Computed values

Crystal; Symmetry; Method; Onset of direct absorption at 1 per μm [eV]; Theoretical onset above band gap [eV]; Onset of direct absorption at 10 per μm [eV]; Direct absorption at 589 nm [per μm]; Efficiency of an ideal solar cell 0.5 μm thick by direct absorption [%]
Rb2MgAt4; I4/mmm; r2SCAN+rVV10 shifted to the HSE06 gap; 2.95; 0.33; 4.22; 0.00; 4.5